Simulation summary

When the reaction Si(CH3)3(OC(CF3)(CHC(CF3)(O)))* → Si(CH3)2(OC(CF3)(CHC(CF3)(O)))* + CH3* on Ir(111) is calculated with harmonic transition-state theory on optB88-vdW//rev-vdW-DF2 (remark: the same calculation in rev-vdW-DF2 missed its lab check on barriers), the log10 of the forward rate constant in s⁻¹ at 200 °C is 0.3, the log10 of the forward rate constant in s⁻¹ at 300 °C is 2.3, the log10 of the forward rate constant in s⁻¹ at 400 °C is 3.7, the log10 of the reverse rate constant in s⁻¹ at 300 °C, per site at unit coverages is -4.7 and the log10 of the reactive sticking coefficient at 300 °C is -0.2.
When V_O with added N near the a-Al₂O₃/a-InGaZnO₄ interface (within non-crystalline InGaZnO₄, 0.7 Å from interface no. 2) is calculated with r2SCAN (remark: one site in one model; a lower structure may be missing; includes a wider rearrangement of the stack; an unsure charge correction; not checked against measurements), the energy released on binding a free N atom, with the defect in charge state +2 both before and after is 1.70 eV and the binding energy with respect to atomic N (positive = exothermic binding) at EF = EV of amorphous InGaZnO₄ is 2.53 eV.
We ran PBEsol on HSE06 geometries on a Cu dopant on a Hf site in baddeleyite-type HfO₂ (charge 0, spin 1/2, about C1 symmetry, nucleus: Hf with 7 O at 2.04 to 2.25 Å, 3.49 Å from the atom with the most spin) (remark: a lower, rearranged state exists) and found that its net unpaired spin inside the atomic Voronoi polyhedron is -0.001 electrons.
We ran rev-vdW-DF2 on the reaction Ru(C2H5)* + O* → Ru(C2H4)* + OH* on Ru(0001) and found that its C-H bond length in the transition state (breaking bond) is 1.54 Å, its H-O bond length in the transition state (forming bond) is 1.25 Å, its rigid-slab imaginary frequency at the first-order saddle point, given as a positive number is 1330 cm^-1, its net Bader charge on the adsorbate in the activated complex is -0.60 e and its ZPE(TS) − ZPE(reactant state) is -0.14 eV.
When the band of the antisymmetric Mo-F stretch of F bonded to Mo (4 modes per cell) at the reacting site before the step O-MoF5* + H2O → O-MoF4(OH)* + HF (earlier: MoF6 binds at O-H and loses F as HF) on hydroxyl-covered (0001) face of alpha-Al₂O₃ with 15.3 bridged OH groups/nm² (simulation cell of 1.4 nm²) is calculated with PBEsol (remark: not checked against measurements; less sure, as it couples to atoms that were held; rough, from few k-points), the absolute IR intensity A per cell (E ∥ surface, both directions summed) is 580 km/mol.
We ran ωB97M-V//r2SCAN+rVV10 on the ligand transfer O* + TiF4 → O-TiF3* + F*, which hands F to a top Zn atom (originally bonded to 3 O) on adsorbate-free wurtzite ZnO(101̄0) (cell area 1.34 nm²) (remark: not checked against measurements) and found that its reactant adsorption energy before reaction (negative means binding) is -2.46 eV.
We ran binary-encounter-Bethe (BEB) theory on Hartree-Fock orbitals with an ωB97M-V threshold on gaseous Ag(allyl) (name: (allyl)silver) (remark: not checked against measurements; Hartree-Fock's electronic state may differ from DFT's) and found that its electron-impact total ionization cross section (TICS) at 50 eV is 12.5 Å², its electron-impact total ionization cross section (TICS) at 70 eV is 13.1 Å², its electron-impact total ionization cross section (TICS) at 100 eV is 12.8 Å², its electron-impact total ionization cross section (TICS) at 200 eV is 10.4 Å², its electron-impact total ionization cross section (TICS) at 500 eV is 6.26 Å² and its electron-impact total ionization cross section (TICS) at 1000 eV is 3.84 Å².
When the gas-phase dissociative ionization e⁻ + AsO(OH) → As(OH) + O⁺ + 2 e⁻ is calculated with B2GP-PLYP-D3(BJ)//ωB97X-D3(BJ) (remark: not checked against measurements), the thermochemical threshold Eth(0 K) is 19.25 eV.
We ran rev-vdW-DF2//r2SCAN+rVV10 on the reaction SiHCl* → SiCl* + H* (decomposition of an adsorbed fragment; the group's H moves to a surface Ge atom that is bonded to its site) bridging neighbouring atoms of two dimers in one row (Ge and Ge) on otherwise clean Si(001)-(2×1) with all first-layer atoms being Ge (surface supercell of 2.36 nm²) (remark: not checked against measurements; the initial surface has a lower form) and found that its ΔE to the best-site product found is -0.49 eV.
When a Ga atom (bonded to 4 O; to 5 O without the defect; 3.98 Å from the defect) at interstitial H (charge -1; as H on metal; nearest metals Zn at 1.7 Å, Zn at 1.9 Å, Zn at 2.3 Å, Zn at 2.8 Å and Zn at 3.0 Å) in amorphous gallium zinc oxide with an atomic Ga:Zn ratio of 1:1 is calculated with HSE06 on r2SCAN geometries (remark: such values missed their lab check; a learned potential made the glass; usually not the lowest form at this charge; includes a lasting rearrangement of the glass), the ⁷¹Ga quadrupolar coupling constant C_Q is -25.0 MHz.
When a Ga atom (bonded to 4 O; 2.76 Å from the defect) at an O vacancy holding two H (charge +2; as one H on metal and a hydroxyl; the missing O was bonded to 1 Ga and 2 Zn; nearest metals Ga at 1.8 Å, Zn at 2.5 Å, Zn at 2.8 Å, In at 3.1 Å and Ga at 3.7 Å) in low-density a-InGaZnO₄ (ρ = 4.75 g/cm³) is calculated with r2SCAN (remark: such values missed their lab check; a learned potential made the glass), the ⁷¹Ga quadrupolar coupling constant C_Q is 14.6 MHz and the quadrupole asymmetry parameter η is 0.74.
We ran scalar-relativistic PBE0 on an isolated pair of neutral Pd and Ba atoms (lowest electronic state found, spin-unrestricted) (remark: unlike r2SCAN's) and found that its twice the total spin projection (2S_z) at 0.7 Å is 4.